Computed values

Formula	Case	Theory	Remark	Most negative thermodynamically stable charge state [e]
monoclinic hafnia	complex formed by sulfur on the oxygen site and lanthanum on the hafnium site (S_O–La_Hf)	HSE06 hybrid DFT	a level of La_Hf–S_O may be missing; shallow levels aren't counted	-1